With evGW@r2SCAN, we obtain for BaSr2TaN3 in Amm2 a calculated energy band gap of 1.9 eV. With HSEsol, we obtain for a (001)-oriented MnP-type RhSb surface (9.5 Å thick layer) a calculated energy band gap of 0.0 eV. With MS-PBEl, we obtain for a freestanding sheet of CaGe2As2 in R-3m (1 ML) a calculated energy band gap of 1.0 eV. With r2SCAN+SOC, we obtain for ScZrRuIr in Imm2 a calculated energy band gap of 0.0 eV.